{"compound": "clean Cu(111)", "system": "S atom (in CH3S; bonded to C, and to 2 Cu of the surface; one of 2 alike) of reacted Me2S2 (split into 2 × CH3S (on Cu)), coverage 1.14 per nm²", "method": "r2SCAN+rVV10", "remark": "other products may be lower", "length of the S–C bond [Å]": 1.84, "S–Cu bond length to the surface [Å]": 2.26, "vertical offset Δz from the highest non-H atom of the pre-adsorption surface [Å]": 1.9}
{"compound": "hydroxylated wurtzite ZnO(0001), with 5.6 bridging OH per nm²", "system": "S atom (in C2H5S; bonded to C, and to Zn of the surface; accepting an H bond from O) of reacted EtSH (split into C2H5S (on Zn) and H (on O)), coverage 0.92 per nm²", "method": "r2SCAN+rVV10", "remark": "the slab has an unscreened polarization field; other products may be lower", "length of the S–C bond [Å]": 1.83, "S–Zn bond length to the surface [Å]": 2.30, "length of the hydrogen bond accepted from oxygen, measured between H and the acceptor [Å]": 2.18, "vertical offset Δz from the highest non-H atom of the pre-adsorption surface [Å]": 1.0}